With r2SCAN+rVV10, we obtain for monoclinic SrSnSe2 (space group P2_1/m, monoclinic) a nearest neighbours (Sn–Se) of 2.85 Å and a nearest neighbours (Sr–Se) of 3.07 Å.
Calculations on hexagonal Mg5Hg3 (space group P6_3/mcm, hexagonal) with r²SCAN yield an electrons per atom (filled shells, Hg 5d) of 9.9 and a band centre from the Fermi level (filled shells, Hg 5d) of -8.09 eV.